Formula	Case	Theory	Ru-I distance (new bond, first product) [Å]	Mayer bond order between the newly bonded Ru and I atoms in the first product	Hirshfeld charge q(Ru) in the first product [e]	H-O bond length in the second product (bond formed by the reaction) [Å]	Second-product Mayer bond order for the newly created H–O bond
gas-phase protolysis Ru(acac)3 + HI → Ru(acac)2I + Hacac	Hacac: acetylacetone (enol), acac: acetylacetonate	ωB97X-D3(BJ)	2.54	1.15	0.51	1.01	0.86